HSE06 ΔSCF on r²SCAN+rVV10 geometries run on pristine surface of amorphous Al2O3, surface Al atom (bonded to 4 O; 2.4 Å below the adsorbate-free surface's top heavy atom) beside reacted TiCl4 (split into Cl3Ti (on Al and O) and Cl (on Al)), coverage 0.90 per nm² (remark: its lab check passed, but had no case like this; one small patch, and a learned potential made the glass; other products may be lower) finished: aluminum 2p3/2 core-electron binding energy shift (ΔCEBE) from the same level in the substrate = 0.42 eV